DFT results

Bi5InLa2(221) (Cmmm, no. 65) (LaBi-terminated, with InBi3 beneath) was studied in r²SCAN+rVV10, where its surface energy per unit area equals 0.57 J m-2. AgCa2Pd2(011) (Immm, no. 71) (terminated by half a plane of Ag, with Pd beneath) was studied in r2SCAN, where its surface energy per unit area equals 0.97 J m-2. Within r2SCAN, the (21-34) surface of Gd3ScO6 (R-3) (ending in GdO over GdO and O) is found to have a surface energy per unit area of 1.26 J m-2. Within r2SCAN, the (11-1) surface of Ag3F8 (P21/c) (ending in half a plane of F over F, Ag, half a plane of F and F) is found to have a surface energy per unit area of 0.23 J m-2. Within r²SCAN+rVV10, BaPd2Se4(010) (P21/m, no. 11) (terminated by half a plane of PdSe2, with BaPdSe2 beneath) is found to have a surface energy per unit area of 0.82 J m-2. Within r2SCAN, the (001) surface of Ba4Zr3O10 (I4/mmm) (ending in O over Ba) is found to have a surface energy per unit area of 0.58 J m-2. Within r2SCAN, Ag2S2Sr(10-12) (P-3m1, no. 164) (S-terminated, with Ag beneath) is found to have a surface energy per unit area of 0.45 J m-2. NiO3Ti(11-20) (R3c, no. 161) (O-terminated, with O and O beneath) was studied in r²SCAN+U, where its surface energy per unit area equals 1.57 J m-2. Within r2SCAN, IrMgP(100) (P21/c, no. 14) (MgP-terminated, with Ir beneath) is found to have a surface energy per unit area of 0.92 J m-2. Within r²SCAN+rVV10, GaTe2Tl(101) (I4/mcm, no. 140) (Te-terminated, with TlGa beneath) is found to have a surface energy per unit area of 0.47 J m-2. O5SiSnSr(10-2) (C2/c, no. 15) (terminated by 2 O, with SrSnSiO beneath) was studied in r2SCAN, where its surface energy per unit area equals 1.67 J m-2. RhSiY(100) (Pnma, no. 62) (terminated by half a plane of Y, with Rh beneath) was studied in r2SCAN, where its surface energy per unit area equals 1.75 J m-2. Within r2SCAN, C3Cl2La3(100) (P21/c, no. 14) (Cl-terminated, with Cl and La beneath) is found to have a surface energy per unit area of 0.35 J m-2. Within r2SCAN, a (100)-oriented surface of arsenopyrite (AsFeS) (S-terminated, with Fe beneath) is found to have a surface energy per unit area of 1.28 J m-2. Within r2SCAN, B2GeMn5(101) (I4/mcm, no. 140) (terminated by half a plane of Mn, with Mn and B beneath) is found to have a surface energy per unit area of 2.10 J m-2. Ca2PdPtSn4(100) (Amm2, no. 38) (terminated by half a plane of CaPd, with Sn beneath) was studied in r2SCAN, where its surface energy per unit area equals 0.90 J m-2. AlNbO4(111) (P2/c, no. 13) (O-terminated, with O and O beneath) was studied in r2SCAN, where its surface energy per unit area equals 1.05 J m-2. CaPdSn(100) (Pnma, no. 62) (Ca-terminated, with Sn beneath) was studied in r2SCAN, where its surface energy per unit area equals 1.00 J m-2. Within r2SCAN, the (101) surface of NaAlGe (P4/nmm) (ending in Na over Al) is found to have a surface energy per unit area of 0.56 J m-2. Within r2SCAN, the (100) surface of RhSbP (P21/c) (ending in Sb over Rh) is found to have a surface energy per unit area of 1.07 J m-2. Na2O4S-V(111) (Na-terminated, with O beneath) was studied in r2SCAN, where its surface energy per unit area equals 0.36 J m-2. The (100) surface of Co3In2O8 (C2/m) (ending in In over 4 O) was studied in r2SCAN, where its surface energy per unit area equals 1.45 J m-2. double perovskite MnNiO6Y2(010) (O-terminated, with O and Y beneath) was studied in r²SCAN+U, where its surface energy per unit area equals 1.63 J m-2. Within r2SCAN, InNiTh(10-10) (P-62m, no. 189) (terminated by half a plane of InNiTh, with In beneath) is found to have a surface energy per unit area of 1.39 J m-2.